Au4Ag [I4/mmm], neutral Au vacancy (next to 12 Au), 25-atom cell, Ag-rich; HSE06 (remark: doubtful: it includes the strain energy of another functional's geometry); formation enthalpy: 0.56 eV
Sn3Si11 [I-4m2], neutral Si-on-Sn antisite (site 1 of 2), 28-atom cell, Sn-rich; HSE06 (remark: doubtful: it includes the strain energy of another functional's geometry); formation enthalpy: -0.49 eV
Y6Sb2As3Te [#2], neutral tellurium self-interstitial, 36-atom supercell, elemental reference states; PBEsol; formation enthalpy: 3.17 eV
La2Ag3CuSn4 [#115], neutral tin-on-silver antisite defect (4-fold site), 30-atom supercell, elemental reference states; PBEsol (remark: doubtful); formation enthalpy: 0.66 eV
TiMo2Se6 [#156], neutral vacant selenium site (site 3 of 6), 36-atom supercell, elemental reference states; r²SCAN+rVV10; formation enthalpy: 3.43 eV
Pt2PdZn4 [#139], neutral zinc-on-platinum antisite defect, 28-atom supercell, elemental reference states; r²SCAN+SOC; formation enthalpy: 1.38 eV
LaSnSe [#129], neutral selenium-on-tin antisite defect, 24-atom supercell, elemental reference states; HSE06 (remark: doubtful: it includes the strain energy of another functional's geometry); formation enthalpy: -1.05 eV
TiNi4Cu [#216], neutral vacant copper site, 24-atom supercell, elemental reference states; WC (remark: doubtful: it includes the strain energy of another functional's geometry); formation enthalpy: 2.02 eV
CaPd6In6 [#12], neutral palladium-on-indium antisite defect (14-fold site), 26-atom supercell, elemental reference states; WC (remark: doubtful: it includes the strain energy of another functional's geometry); formation enthalpy: 0.61 eV
InAl7P4As4 [#6], neutral arsenic-on-aluminum antisite defect (site 7 of 7), 32-atom supercell, elemental reference states; HSE06 (remark: doubtful: it includes the strain energy of another functional's geometry); formation enthalpy: 2.82 eV
Pt2Cu3Zn3 [#47], neutral vacant copper site (next to 2 Cu, 4 Pt and 6 Zn), 32-atom supercell, elemental reference states; HSE06 (remark: doubtful: it includes the strain energy of another functional's geometry); formation enthalpy: 0.88 eV
Nb6C3N [#146], neutral carbon-on-nitrogen antisite defect, 40-atom supercell, elemental reference states; r2SCAN; formation enthalpy: 1.30 eV
ordered Ga0.125Al0.875Sb [#8], neutral oxygen interstitial defect, 32-atom supercell, elemental reference states; OFR2 (remark: doubtful: it includes the strain energy of another functional's geometry); formation enthalpy: -1.39 eV
Ca2Au2AsSb [#156], neutral gold-on-arsenic antisite defect, 24-atom supercell, elemental reference states; HSE06 (remark: doubtful: it includes the strain energy of another functional's geometry); formation enthalpy: 1.03 eV
Sc2GeTe [R-3m], neutral O interstitial, 28-atom cell, from the pure elements; HSE06 (remark: doubtful: it includes the strain energy of another functional's geometry); formation enthalpy: -2.68 eV
WSTe, neutral Te-on-W antisite (12-fold site) in a sheet, 36-atom cell, from the pure elements; r²SCAN-L (remark: doubtful: it includes the strain energy of another functional's geometry); formation enthalpy: 5.44 eV
Y2RuNi3Ga4 [P-4m2], neutral Ru-on-Y antisite, 30-atom cell, from the pure elements; PBEsol; formation enthalpy: 3.92 eV
K2PbHfSe4 [P2/m], neutral K-on-Pb antisite, 32-atom cell, from the pure elements; PBEsol; formation enthalpy: -0.26 eV
In4Ga3AlP8 [Pm], neutral In-on-Ga antisite (site 2 of 3), 32-atom cell, from the pure elements; r²SCAN+rVV10+SOC (remark: doubtful: it includes the strain energy of another functional's geometry); formation enthalpy: 0.30 eV
Ca2TiO4 [Fddd], neutral O vacancy, 28-atom cell, from the pure elements; r²SCAN+rVV10 (remark: doubtful: it includes the strain energy of another functional's geometry); formation enthalpy: 6.38 eV
Ge4Si11C [Cm], neutral Si vacancy (site 7 of 11), 32-atom cell, from the pure elements; PBEsol; formation enthalpy: 2.45 eV
In5GaP6 [#5], neutral vacant phosphorus site (site 1 of 3), 36-atom supercell, elemental reference states; r2SCAN; formation enthalpy: 2.85 eV
IrGaO4 [#109], neutral oxygen self-interstitial, 24-atom supercell, elemental reference states; PBEsol; formation enthalpy: 3.06 eV
Cd5S3Se2 [C2], neutral Cd vacancy (site 3 of 3), 30-atom cell, from the pure elements; HSE06 (remark: doubtful: it includes the strain energy of another functional's geometry); formation enthalpy: 4.89 eV